Computed values

Crystal  Case  Functional  Remark  Result
amorphous Si3N4 surface with 4.3 NH2 nm⁻² and 4.3 NH nm⁻²  reaction N-H* + Ru(dmpd)2 → N-Ru(dmpd)* + Hdmpd (Ru(dmpd)2 = bis(2,4-dimethylpentadienyl)ruthenium) at a full inhibitor layer of acetic acid (bound by AcOH + NH2* → C2H3O2* + NH3; 4.3 per nm²), 1.16 nm² cell  rev-vdW-DF2//r2SCAN+rVV10  not checked against measurements; a higher saddle may lie on the way; a spectator ligand has slipped on or left its metal; its edge-sharing tetrahedra may be unusually reactive; one patch of a glass that a learned potential made; the slab has a lower form  transition-state energy (relative to the separated reactants) 2.86 eV; activation barrier (from the adsorbed state) 3.53 eV; shift of the transition-state energy by the inhibitor (inhibited less uninhibited surface, each at its best site) 2.49 eV
Ru (0001), bare  reaction RuO4 → RuO4* (between the inhibitors) at a full inhibitor layer of butylphosphonic acid (bound by BuPO3H2 → PC4H10O3* + ½ H2; 5.7 per nm²), less one molecule per cell,, 1.57 nm² cell  rev-vdW-DF2//r2SCAN+rVV10  not checked against measurements; other bonds change too; the reference layer relaxed to a lower form; the top may be a constrained point on the way into the layer  transition-state energy (relative to the separated reactants) -0.97 eV
W (110), bare  reaction [C4H7O]* + Mo(PhEt)2 → [C4H7O]Mo(PhEt)* + PhEt (Mo(PhEt)2 = bis(ethylbenzene)molybdenum) at a full inhibitor layer of butanal (bound by butanal → C4H7O* + ½ H2; 4.0 per nm²), 1.48 nm² cell  optB88-vdW//r2SCAN+rVV10  not checked against measurements; a structure isn't fully relaxed; from a constrained structure, not a true saddle  transition-state energy (relative to the separated reactants) 1.09 eV; activation barrier (from the adsorbed state) 2.11 eV
amorphous SiO2 with 4.1 OH per nm²  reaction O-H* + HfCp(OMe)3 → O-Hf(C5H5)(OMe)2* + MeOH (HfCp(OMe)3 = (cyclopentadienyl)trimethoxohafnium) at a full inhibitor layer of acetic acid (bound by AcOH + OH* → C2H3O2* + H2O; 3.4 per nm²), 1.45 nm² cell  rev-vdW-DF2//r2SCAN+rVV10  not checked against measurements; one patch of a glass that a learned potential made; the slab has a lower form  transition-state energy (relative to the separated reactants) -0.13 eV; activation barrier (from the adsorbed state) 0.52 eV; shift of the transition-state energy by the inhibitor (inhibited less uninhibited surface, each at its best site) 0.87 eV; reaction energy (from the separated reactants to the adsorbed products) -0.26 eV; reaction energy (from the separated reactants to the separated products) -0.05 eV
amorphous Al2O3 with 7.2 OH per 100 Å² of surface  reaction O-H* + MoF6 → O-MoF5* + HF at a full inhibitor layer of butylphosphonic acid (bound by BuPO3H2 + OH* → PC4H10O3* + H2O; 5.4 per nm²), 1.11 nm² cell  HSE06-D3(BJ)//r2SCAN+rVV10  not checked against measurements; from a constrained structure, not a true saddle; one patch of a glass that a learned potential made; the reference layer relaxed to a lower form; the slab has a lower form  transition-state energy (relative to the separated reactants) 5.06 eV; activation barrier (from the adsorbed state) 5.43 eV; shift of the transition-state energy by the inhibitor (inhibited less uninhibited surface, each at its best site) 6.32 eV